Calculated properties

| formula | theory | result |
|---|---|---|
| Ibam Ba2ZnSb2(010) on R-3m Sb2Te2Se(0001) | r2SCAN+rVV10 with HSE06 band edges | hole barrier from Ba2ZnSb2 into Sb2Te2Se 0.553 eV; electron barrier from Sb2Te2Se into Ba2ZnSb2 0.962 eV |
| rhombohedral RbLaSe2 (11-20)/tetragonal tin dioxide (100) heterostructure | r2SCAN+rVV10 with HSE06 band edges | hole barrier from RbLaSe2 into SnO2 2.21 eV; electron barrier from SnO2 into RbLaSe2 2.23 eV |